First-principles data

With DFT (LDA), we obtain for La2PTe (R-3m) a volume of 29 Å³/atom.
With DFT (LDA), we obtain for P2S3SeZr4 (Pm) (remark: doubtful: it includes the strain energy of another functional's geometry) a formation energy from the elements of -1.5 eV/atom.
Calculations on PdPt6Ti (P4/mmm) (biaxially strained by -2% in the (001) plane) with EAM (force field) yield a volume of 15 Å³/atom.
Calculations on Al2S3 (C2/m) with r2SCAN+D3(BJ) yield a ρ of 2.237 g/cm^3, an average distance from each atom to its closest neighbor of 2.216 Å, a cell parameter a of 13.34 Å, a lattice parameter b of 3.679 Å, a c of 9.189 Å and an interaxial angle β in the conventional cell of 98.50 °. Measurements on Al2S3 (hexagonal, P63mc) find a density of 2.37 g/cm³.
Calculations on InNi2Sn (P6_3/mmc) with DFT (PBEsol) yield a formation energy from the elements of -0.2 eV/atom.
Calculations on GeLiZn (F-43m) with DFT (r2SCAN) yield a formation energy from the elements of 0.1 eV/atom.
With DFT (PBEsol), we obtain for Al3Hf2W (R-3m) (-1.5% [0001] uniaxial strain) a theoretical band gap E_g of 0.0 eV.
Calculations on CrFe5Pd4 (Cmmm) with DFT (r2SCAN) (remark: doubtful) yield a density of states N(E) averaged over approximately E_F ± 0.4 eV of 0.721 states/eV per atom, a spin polarisation near the Fermi level of -50.05 %, an arithmetic mean of the Voigt and Reuss shear moduli of 53.09 GPa, a Hill Young's modulus E_H of 142.1 GPa, a highest Gamma-point phonon wavenumber of the calculated cell of 272.2 cm^-1 and a highest spin magnetic moment among all atomic sites of 3.120 μ_B.